DFT results

We ran GGA-PBEsol on a single Zn adatom at a close-packed step on the Au(100) surface (remark: the same calculation in r2SCAN+rVV10 missed its lab check on metal adatoms) and found that its energy change on adsorbing a free atom at the step's foot (negative if bound) is -2.122 eV. When a single Pd adatom at a B step (with a triangular microfacet) of Pd(111) is calculated with RPBE (remark: the same calculation in r2SCAN+rVV10 missed its lab check on metal adatoms; the slab's magnetism may be an artefact), the energy change on adsorbing a free atom at the step's foot (negative if bound) is -2.780 eV. When an individual Co adatom at the Os(0001) B-step with triangular microfacets is calculated with RPBE (remark: the same calculation in r2SCAN+rVV10 missed its lab check on metal adatoms), the energy change on adsorbing a free atom at the step's foot (negative if bound) is -4.122 eV. When a single Zn adatom at an A step (with a square microfacet) of Cu(111) is calculated with r²SCAN+rVV10 (remark: this method missed its lab check on metal adatoms), the energy change on adsorbing a free atom at the step's foot (negative if bound) is -2.080 eV. When a single Sb adatom at a type-A step edge (square microfacet) of Al(111) is calculated with GGA-PBEsol (remark: not checked against measurements), the energy change on adsorbing a free atom at the step's foot (negative if bound) is -3.862 eV. We ran r²SCAN+rVV10 on a single Nb adatom at an A step (with a square microfacet) of Co(0001) (remark: this method missed its lab check on metal adatoms) and found that its energy change on adsorbing a free atom at the step's foot (negative if bound) is -6.082 eV. We ran RPBE on an individual Mn adatom at the Ag(111) B-step with triangular microfacets (remark: the same calculation in r2SCAN+rVV10 missed its lab check on metal adatoms) and found that its energy change on adsorbing a free atom at the step's foot (negative if bound) is -2.066 eV. We ran GGA-PBEsol on an individual Ag adatom at the Ti(0001) B-step with triangular microfacets (remark: the same calculation in r2SCAN+rVV10 missed its lab check on metal adatoms) and found that its energy change on adsorbing a free atom at the step's foot (negative if bound) is -3.516 eV. When a single Bi adatom at a close-packed step on the Nb(110) surface is calculated with GGA-PBEsol (remark: the same calculation in r2SCAN+rVV10 missed its lab check on metal adatoms), the energy change on adsorbing a free atom at the step's foot (negative if bound) is -5.132 eV. When a single Mg adatom at a close-packed step on the Ni(100) surface is calculated with RPBE (remark: the same calculation in r2SCAN+rVV10 missed its lab check on metal adatoms), the energy change on adsorbing a free atom at the step's foot (negative if bound) is -2.402 eV. We ran r²SCAN+rVV10 on a single Zr adatom at a close-packed step of Ir(100) (remark: this method missed its lab check on metal adatoms) and found that its energy change on adsorbing a free atom at the step's foot (negative if bound) is -9.253 eV. We ran RPBE on a single Zr adatom at a type-A step edge (square microfacet) of Ru(0001) (remark: the same calculation in r2SCAN+rVV10 missed its lab check on metal adatoms) and found that its energy change on adsorbing a free atom at the step's foot (negative if bound) is -7.360 eV.